DFT results

compound & space group & case & theory & atomic volume [Å^3/atom] \\
\hline
TiGeO$_4$ & P$\bar{4}$m2 & - & PBE & 10.3 \\
Fe$_5$Co$_4$Pt & P4/mmm & - & PET-OMat-S (machine-learned potential) & 12.0 \\
ScNbH$_2$ & Pmmm & +1.2% biaxial strain parallel to (100) & PET-MAD-S 1.6 (machine-learned potential) & 11.8 \\
SnSi$_5$ & P2$_1$/m & -2% biaxial strain parallel to (001) & GFN1-xTB (tight binding) & 22.8 \\